First-principles data

r²SCAN run on cubic BaF₂ [Fm3̄m], C1 fluorite lattice, fully relaxed shear along [100] on the (001) plane (remark: past the first instability in r2SCAN) finished: shortest F-F distance (among the unstrained crystal's neighbours, at the highest stress) = 2.79 Å, longest F-F distance (among the unstrained crystal's neighbours, at the highest stress) = 3.60 Å, shortest Ba-F distance (among the unstrained crystal's neighbours, at the highest stress) = 2.57 Å, longest Ba-F distance (among the unstrained crystal's neighbours, at the highest stress) = 2.94 Å